Calculated properties

RPBE//rev-vdW-DF2 run on surface-bound Mo(NH2)Br3 on (001)-oriented, Mo/N-terminated beta-phase Mo2N (remark: the same calculation in rev-vdW-DF2 missed its lab check) finished: formation energy (against Mo(s), HBr(g), NH3(g) and H2(g)) = -4.22 eV
RPBE//rev-vdW-DF2 run on CH3CH(CH3)NCHCNC(CH2)CH2 adsorbed on Ni(111) (remark: the same calculation in rev-vdW-DF2 missed its lab check) finished: formation energy (against CH4(g), NH3(g) and H2(g)) = 11.24 eV
r2SCAN+rVV10//rev-vdW-DF2 run on cyclo[C(CHC)CCHCHCH] adsorbed on Ru(0001) (remark: the same calculation in rev-vdW-DF2 missed its lab check) finished: formation energy (against CH4(g) and H2(g)) = 7.60 eV
optB88-vdW//rev-vdW-DF2 run on CH2/Si-terminated CoSi2(111) with an Cl precoverage of 5.4 nm⁻², supercell area of 1.12 nm² (remark: the same calculation in rev-vdW-DF2 missed its lab check on clean surfaces; the surface itself rearranges; the layer rearranges into a lower form than its reference) finished: formation energy (against CH4(g) and H2(g)) = 0.63 eV, change in adsorption energy from the clean surface (positive if weaker) = -0.18 eV
DD-PBE0 run on Cl_i in a-In-Zn-O (In:Zn = 1:3), at a site where it rests at charge -1 as a chloride ion, with Cl bonded to Zn at 2.37 Å, Zn at 2.56 Å, Zn at 2.73 Å, Zn at 2.74 Å, Zn at 2.79 Å, Zn at 2.84 Å, Fermi level at the conduction band minimum, against ½Cl2 (remark: a learned potential made the glass; not checked against measurements; one site in one model; includes a lasting rearrangement of the glass) finished: formation energy (charge -1) = -0.22 eV
optB88-vdW//rev-vdW-DF2 run on atomic Ir adsorbed on Ir(211) (remark: the same calculation in rev-vdW-DF2 missed its lab check) finished: formation energy (against Ir(s)) = 0.49 eV
optB88-vdW//rev-vdW-DF2 run on SiH2 adsorbed on Si-terminated ZrSi2(021) (axes c < a < b) (remark: the same calculation in rev-vdW-DF2 missed its lab check) finished: formation energy (against SiH4(g) and H2(g)) = -0.73 eV
RPBE//rev-vdW-DF2 run on adsorbed SiCl on Mo(321) (remark: the same calculation in rev-vdW-DF2 missed its lab check; some starts fell apart, so it may be short-lived) finished: formation energy (against SiH4(g), HCl(g) and H2(g)) = -2.33 eV
rev-vdW-DF2 run on adsorbed CH2NC on Co(0001) (remark: this method missed its lab check) finished: formation energy (against CH4(g), NH3(g) and H2(g)) = 3.22 eV
RPBE//rev-vdW-DF2 run on AlI2 adsorbed on Al/Co-terminated CoAl(110) (remark: the same calculation in rev-vdW-DF2 missed its lab check; a bond is so stretched that an adsorbate may be little more than its pieces; some starts fell apart, so it may be short-lived) finished: formation energy (against Al(s), HI(g) and H2(g)) = -3.71 eV
rev-vdW-DF2 run on Al/Rh-terminated RhAl(110) with adsorbed RhF (remark: this method missed its lab check) finished: formation energy (against Rh(s), HF(g) and H2(g)) = 0.75 eV
HISS run on interstitial F in amorphous In-Ga-Zn oxide (In:Ga:Zn = 5:1:3), at a site where it rests at charge -1 as a fluoride ion, with F bonded to In at 2.16 Å, In at 2.23 Å, Zn at 2.30 Å, Fermi level at the conduction band minimum, against ½F2 (remark: a learned potential made the glass; not checked against measurements; one site in one model) finished: formation energy (charge -1) = -3.87 eV
r2SCAN run on interstitial O atom in the vicinity of the a-Al2O3/a-InGaZnO4 interface, 0.8 Å into the amorphous InGaZnO4 from interface 1, bonded to 1 O at charge +2, bonded to 1 Al + 1 Ga + 1 Zn at charge -2, Fermi level at the VBM of amorphous InGaZnO4, against O2 molecules (remark: one site in one model; includes a wider rearrangement of the stack; the defect moves or rebonds away from this site; not converged with the cell's size; not checked against measurements) finished: formation energy (charge -1) = 1.33 eV, formation energy (charge -2) = 1.58 eV
HISS run on Se vacancy near the interface of amorphous HfO2 on monolayer WSe2, 1.6 Å into the monolayer WSe2 from interface 1, at a site bonded to 3 W, Fermi level at the VBM of monolayer WSe2, against trigonal Se (remark: one site in one model; not checked against measurements) finished: formation energy (charge 0) = 3.35 eV, formation energy (charge -1) = 4.39 eV, formation energy (charge -2) = 6.12 eV
RPBE//rev-vdW-DF2 run on NH adsorbed on Al/Ni-terminated NiAl(110) (remark: the same calculation in rev-vdW-DF2 missed its lab check) finished: formation energy (against NH3(g) and H2(g)) = 0.18 eV
HISS run on interstitial Cl in a-InGaZnO4 at a reduced density of 5.24 g/cm³, at a site where it is a chloride anion at net charge -1, Cl bound to neighboring Zn at 2.47 Å and In at 2.68 Å, electron chemical potential at the CBM, μ_Cl = ½μ(Cl2) (remark: a learned potential made the glass; not checked against measurements; one site in one model) finished: formation energy (charge -1) = -1.77 eV